{"compound": "BaPo", "space_group": "Fm-3m", "system": "K on Ba's site", "method": "the study of a defect (r²SCAN+rVV10, against HSE06's band edges, with one trapped carrier's self-interaction removed)", "defect's formation energy in mid-gap, under the growth that favours it [eV]": 0.01}
{"compound": "KLuS2", "space_group": "R-3m", "system": "P on S's site", "method": "the study of a defect (r²SCAN+rVV10, against HSE06's band edges, with one trapped carrier's self-interaction removed)", "defect's formation energy in mid-gap, under the growth that favours it [eV]": 1.20, "peak energy of the emission [eV]": 1.40, "defect's classical barrier to capture [eV]": 0.97}
{"compound": "NaCl-type CaSe", "system": "point defect Na_Ca", "method": "the study of a defect (r²SCAN, against HSE06's band edges, with one trapped carrier's self-interaction removed)", "defect's formation energy in mid-gap, under the growth that favours it [eV]": -0.35}
{"compound": "Zn2BeS3", "space_group": "Imm2, #44", "system": "point defect H_i", "method": "the study of a defect (r²SCAN+rVV10, against HSE06's band edges)", "defect's formation energy in mid-gap, under the growth that favours it [eV]": 2.48}
{"compound": "YCuSe2", "space_group": "P3m1, #156", "system": "point defect H_i", "method": "the study of a defect (r²SCAN, against HSE06's band edges)", "defect's formation energy in mid-gap, under the growth that favours it [eV]": 1.79}
{"compound": "Cu3NbTe2S2", "space_group": "Cmm2, #35", "system": "point defect H_i", "method": "the study of a defect (r²SCAN, against HSE06's band edges)", "defect's formation energy in mid-gap, under the growth that favours it [eV]": 2.00}
{"compound": "Na3BS3", "space_group": "C2/c, #15", "system": "point defect P_S", "method": "the study of a defect (r²SCAN+rVV10, against HSE06's band edges)", "defect's formation energy in mid-gap, under the growth that favours it [eV]": 1.90}
{"compound": "SbAsSe3", "space_group": "P21/c, #14", "system": "point defect H_i", "method": "the study of a defect (r²SCAN+rVV10, against HSE06's band edges)", "defect's formation energy in mid-gap, under the growth that favours it [eV]": 1.23}
{"compound": "Cu2ZrBr6", "space_group": "C2, #5", "system": "point defect H_i", "method": "the study of a defect (r²SCAN+rVV10, against HSE06's band edges)", "defect's formation energy in mid-gap, under the growth that favours it [eV]": 1.50}
{"compound": "GaAlS3", "space_group": "Cc, #9", "system": "point defect H_i", "method": "the study of a defect (r²SCAN, against HSE06's band edges)", "defect's formation energy in mid-gap, under the growth that favours it [eV]": 1.30}
{"compound": "Rb2Al2Si3O10", "space_group": "Fdd2, #43", "system": "point defect F_O", "method": "the study of a defect (r²SCAN, against HSE06's band edges)", "defect's formation energy in mid-gap, under the growth that favours it [eV]": 0.33}
{"compound": "LiAlS2", "space_group": "F-43m, #216", "system": "point defect P_S", "method": "the study of a defect (r²SCAN, against HSE06's band edges, with one trapped carrier's self-interaction removed)", "defect's formation energy in mid-gap, under the growth that favours it [eV]": -0.81}